DFT results

When a surface O atom (bonded to H and 2 Al; donating an H bond to O; 2.5 Å below the adsorbate-free surface's top heavy atom) beside intact adsorbed BCl3 on amorphous Al2O3 with 7.2 OH per nm² (coverage 0.90 per nm²) is calculated with r2SCAN on r2SCAN+rVV10 geometries (remark: one small patch, and a learned potential made the glass; the surface is metastable, as it has a lower form; a bond of the surface opens), the Bader charge of O (ground state) is -1.57 e and the Bader charge of O (with the core hole, counting its charge) is -0.93 e. We ran DFT (r2SCAN) on Al on Ga's site next to Li on Zn's site in InGaZnO4 in P2/m (Ga and Zn ordered in rows, charge -1) and found that its Bader charge of O (one atom 2.8 Å from the defect's centre) is -1.32 e, its Bader charge of Ga (one atom 2.8 Å from the defect's centre) is 1.93 e, its Bader charge of O (one atom 3.3 Å from the defect's centre, the lower in value of 2 sorts there) is -1.40 e, its Bader charge of O (one atom 3.3 Å from the defect's centre, the higher in value of 2 sorts there) is -1.29 e, its Bader charge of Zn (one atom 4.3 Å from the defect's centre) is 1.33 e and its Bader charge of Ga (one atom 4.3 Å from the defect's centre) is 1.93 e. We ran r2SCAN on r2SCAN+rVV10 geometries on a surface O atom (bonded to H and Si, and to Hf of the adsorbate; level with the adsorbate-free surface's top heavy atom) beside the adsorbed product of the step O-Hf(NEtMe)3* + H2O2 → O-Hf(NEtMe)2(OOH)* + HNEtMe (earlier: Hf(NEtMe)4 binds at O-H and loses NEtMe as HNEtMe) on OH-terminated α-cristobalite SiO2(101) bearing 4.9 single Si–OH groups per square nanometer (adsorption density 0.61 nm⁻²) (remark: the product may have lower forms) and found that its Bader charge of O (ground state) is -1.47 e and its Bader charge of O (with the core hole, counting its charge) is -0.87 e. We ran r2SCAN on r2SCAN+rVV10 geometries on a surface O atom (bonded to 3 Zr, and to Mo of the adsorbate; 0.8 Å below the adsorbate-free surface's top heavy atom) beside intact adsorbed MoO2Cl2 on hydroxylated m-ZrO2(-111) slab with 4.5 bridge-bonded OH per nm² of surface (adsorption density 0.75 nm⁻²) (remark: a bond of the surface opens) and found that its Bader charge of O (ground state) is -1.26 e and its Bader charge of O (with the core hole, counting its charge) is -0.81 e.